formula & symmetry & system & theory & remark & result \\
\hline
alpha-Al2O3 & R-3c & interstitial Ta, charge +3, atom: Ta with 6 O at 1.90 to 2.31 Å, part of the defect & HSE06 ΔSCF on r²SCAN geometries & such values missed their lab check, which had only other elements; the frozen core may make Ta's shifts 10 to 20% too large & core-level Ta 4f binding-energy shift (relative to Ta on Al's site at charge +2) -2.62 eV \\
rutile tin dioxide & - & Ta replacing Sn paired with N replacing O, charge 0, atom: Ta with 1 N at 1.89 Å and 5 O at 2.01 to 2.15 Å, part of the defect & HSE06 ΔSCF on r²SCAN geometries & such values missed their lab check, which had only other elements; the frozen core may make Ta's shifts 10 to 20% too large & core-level Ta 4f binding-energy shift (relative to Ta on Sn's site at charge +1) -1.33 eV \\